Calculated properties

- Ir3Ge (I4/mcm, #140): DFT-HSE06 formation energy -0.22 eV per atom
- CsKCd2SPo2 (Cm, #8): DFT-PBEsol formation energy -0.70 eV per atom
- ZnSnO3 (R32, #155): DFT-r2SCAN formation energy -1.72 eV per atom
- Co3IrSb4TeSe3 (R3, #146): DFT-HSE06 formation energy -0.36 eV per atom
- HfTi3C2N2 (P4/mmm, #123): DFT-HSE06 (remark: doubtful: it includes the strain energy of another functional's geometry) formation energy -1.40 eV per atom
- Ca2HfZrSb3P (Pm, #6): DFT-HSE06 formation energy -1.00 eV per atom
- Mg2Hg4Se5S (Cm, #8): rSCAN (remark: doubtful: it includes the strain energy of another functional's geometry) formation energy -0.66 eV per atom
- Hf2N2Se (Immm, #71): PET-OMat-S (machine-learned potential) formation energy -1.68 eV per atom
- Ba3Ti2S6 (I4/mmm): MS-B86bl (remark: doubtful: it includes the strain energy of another functional's geometry) formation energy -1.75 eV per atom
- Mo2VC2 (R-3m, #166): PET-OMat-S (machine-learned potential) formation energy -0.27 eV per atom
- AlBNP (Pmc21, #26): RPA@r2SCAN formation energy -0.68 eV per atom
- Au2Al2SeS3 (P1, #1): WC (remark: doubtful: it includes the strain energy of another functional's geometry) formation energy -0.65 eV per atom
- Na3BiS4 (I-42m): PBEsol+D3 (remark: doubtful: it includes the strain energy of another functional's geometry) formation energy -0.67 eV per atom
- Au2Al (C2/m, #12): PET-OMAD-S (machine-learned potential) formation energy -0.32 eV per atom; vs measured: Au2Al (γ): formation enthalpy -104.7 kJ/mol, or -0.3617 eV/atom
- Pd2AlSn3 (Pn-3m): MS2 (remark: doubtful: it includes the strain energy of another functional's geometry) formation energy -0.48 eV per atom
- ScAuIn (F-43m): DFT-r2SCAN formation energy -0.70 eV per atom
- LiCd2GaS4 (I-42m): DFT-HSE06 formation energy -0.97 eV per atom
- Ta2VC (P63/mmc, #194): DFT-PBEsol formation energy -0.22 eV per atom
- Ga2SiO5 (Cmcm): DFT-HSE06 formation energy -2.19 eV per atom
- Pt4Cu (I4/mmm, #139): AM05 (remark: doubtful: it includes the strain energy of another functional's geometry) formation energy -0.04 eV per atom
- Nb3V3AlSn (R3, #146): OFR2 formation energy -0.13 eV per atom
- Al4N2PSb (Pm): DFT-r2SCAN formation energy -0.70 eV per atom
- Mg2Sc6N (Fm-3m): DFT-PBEsol formation energy -0.47 eV per atom
- InAsS3 (Cmc21): HSE06+D3(BJ) formation energy -0.50 eV per atom
- ZrTi2Se6 (R-3): DFT-PBEsol (remark: doubtful: it includes the strain energy of another functional's geometry) formation energy -1.16 eV per atom
- Zn2PdNi (P4/mmm, #123): DFT-HSE06 formation energy -0.47 eV per atom
- Mg2SeTe (R3m, #160): rMS-RPBEl formation energy -1.07 eV per atom
- SrPbFeBiO6 (F-43m, #216): DFT-HSE06 (remark: not the ground state; doubtful) formation energy -1.47 eV per atom
- HfZr4S3Se7 (P3m1, #156): r2SCAN+rVV10 formation energy -1.66 eV per atom
- ZrTiTa2Si2 (P4mm, #99): DFT-HSE06 formation energy -0.68 eV per atom
- Au6SnSb (Fm-3m): DFT-PBEsol formation energy 0.01 eV per atom
- Sn3Ge3SeS3Te2 (Cm, #8): DFT-PBEsol formation energy -0.29 eV per atom